Computed values

[rev-vdW-DF2] Ru(CO)₄ adsorbed on NH-precovered Ru(0001) with 7.9 NH per nm², 1.02 nm² of surface per periodic cell (remark: a ligand is bound by another atom than usual; the layer rearranges into a higher form than its reference, and a lower one may exist): net Bader charge of the adsorbate = -1.54 e, change in surface work function after adsorption = 1.37 eV, highest unscaled harmonic adsorbate frequency ω_max = 1938 cm^-1
[rev-vdW-DF2] SiH3SiHSiH3 adsorbed on Si-terminated tetragonal MoSi2(112) precovered with 6.5 Br per nm², 1.24 nm² cell (remark: the surface itself rearranges; the layer rearranges into a higher form than its reference, and a lower one may exist; the layer has a lower arrangement that the search missed): net Bader charge of the adsorbate = 0.10 e, change in surface work function after adsorption = -0.24 eV, highest unscaled harmonic adsorbate frequency ω_max = 2177 cm^-1
[rev-vdW-DF2] atomic Cl on the Al-terminated (001) facet of θ-CuAl₂ pre-dosed with 19.2 H per nm², 1.46 nm² of surface per periodic cell (remark: the surface itself rearranges): net Bader charge of the adsorbate = -0.79 e, change in surface work function after adsorption = -0.23 eV, highest unscaled harmonic adsorbate frequency ω_max = 307 cm^-1
[rev-vdW-DF2] N adatom on Ir(111) with 2.5 Me-amd per nm² preadsorbed, 1.61 nm² cell, Me-amd: N,N'-dimethylacetamidinate: net Bader charge of the adsorbate = -0.80 e, change in surface work function after adsorption = -0.01 eV, highest unscaled harmonic adsorbate frequency ω_max = 531 cm^-1
[rev-vdW-DF2] COOH on Cp-precovered Rh(211) (1.7 Cp/nm²), 1.78 nm² of surface per periodic cell (remark: the search may have missed a lower arrangement of the layer): net Bader charge of the adsorbate = -0.34 e, change in surface work function after adsorption = 0.16 eV, highest unscaled harmonic adsorbate frequency ω_max = 3510 cm^-1
[rev-vdW-DF2] (CH₃)₃CNH₂ adsorbed on Mo(110) with an Br precoverage of 5.3 nm⁻², 1.12 nm² of surface per periodic cell (remark: the layer rearranges into a higher form than its reference, and a lower one may exist): net Bader charge of the adsorbate = 0.04 e, change in surface work function after adsorption = -0.55 eV, highest unscaled harmonic adsorbate frequency ω_max = 3324 cm^-1
[rev-vdW-DF2] adsorbed SiH₃SiH₂ on CoSi(100) (mixed Co/Si termination, CH₂CHCH₂ precoverage 3.4 nm⁻²), 1.17 nm² of surface per periodic cell (remark: the layer rearranges into a higher form than its reference, and a lower one may exist): net Bader charge of the adsorbate = -0.03 e, change in surface work function after adsorption = 0.35 eV, highest unscaled harmonic adsorbate frequency ω_max = 2125 cm^-1
[rev-vdW-DF2] SiH₃CH₃ adsorbed on Si-terminated CoSi₂(111) precovered with 4.0 (Cp) per nm², 1.49 nm² of surface per periodic cell (remark: the layer has a lower arrangement that the search missed): net Bader charge of the adsorbate = 0.01 e, change in surface work function after adsorption = 0.00 eV, highest unscaled harmonic adsorbate frequency ω_max = 3027 cm^-1